Calculated properties

At the DFT (r2SCAN) level, Mn substituting for Ag in Ag2ZnSnS4 in I-42m (1 in 8) shows an a of 5.538 Å, a c-axis length of 11.99 Å, a ⟨d⟩ from the doped site to its 4 NNs of 2.427 Å and a volumetric strain based on volume per atom of 0.271 %.

According to DFT (r2SCAN), Sr2Pd3InGe4 in C222 has an a of 6.181 Å, a b-axis length of 6.207 Å and a c-axis length of 10.78 Å.

At the DFT (LDA) level, YInI6 in C2 shows an electron band mass of 0.58 m₀.

According to SevenNet-l3i5 (machine-learned potential), Zr replacing Ta (Zr$_{Ta}$) in MoTaW$_6$ in P4/mmm, #123 (substitution level 1/4) has a substitution energy E$_{sub}$ of 0.4 eV.

According to r2SCAN+rVV10, Ni2VPO7 in Cm has a calculated largest energy gap near the Fermi level of 1.827 eV and a calculated electronic gap between occupied and empty levels of 1.827 eV.

According to DFT (LDA), gallium(II) sulfide (GaS) in C2/m, #12 has a hole effective mass (harmonic mean over directions) of 0.660 m₀.

According to DFT (r2SCAN), a neutral Li-site vacancy (V$_{Li}$) in BaLi$_3$O$_{12}$Ta$_4$ in Im-3, #204 (40-atom supercell, elemental reference states) has a defect formation enthalpy ΔH$_f$ of 1.6 eV.

According to DFT (PBEsol), a (110) film of MgSc3In2 (about 8 Å thick, with Al for the outermost In) has an avg. NN distance r$_{NN}$ of 2.972 Å, a vertical distance between the top and bottom atoms of 5.181 Å and a first-neighbor distance from a substitutional site to the film's host atoms of 2.972 Å.